Computed values

| crystal | case | functional | smallest distance between an boron atom and any molybdenum atom [Å] | net Bader charge of the B solute atom [e] | normal expansion relative to the clean grain boundary [Å] |
|---|---|---|---|---|---|
| B at the Σ9 (114)[1-10] symmetric tilt grain boundary in bcc Mo | interstitial, 4.75 solute atoms per nm² | r2SCAN | 2.24 | -1.15 | 0.20 |